First-principles data

DFT (PBEsol) predicts that sulfur at the coincidence-lattice interface of rhodium (111) with the tantalum-terminated (0001) face of WC-type TaN (solute coverage 1 atom per 1.00 nm², 16:13 coincidence cell, 13.9° rotation, TaN strained 1.5% and 1.5%) (remark: not checked against measurements; an idealized interface, with no sites tried inside the TaN) has a min E_seg vs. substitutional solute in bulk Rh (E_seg < 0: segregation favored) of -0.75 eV.

r2SCAN meta-GGA predicts that Cl-segregated Rh(111)/wz-AlN(000-1) coincidence interface, N-terminated (substitutional on Rh (2.7 Å from the interface plane, one solute per 0.75 nm²), 4:3 commensurate cells, misorientation 30°, AlN strains -0.1% and -0.1%) (remark: not checked against measurements; an idealized interface, with no sites tried inside the AlN) has a segregation energy ΔE_seg from a bulk Rh substitutional site (negative if bound) of -0.18 eV.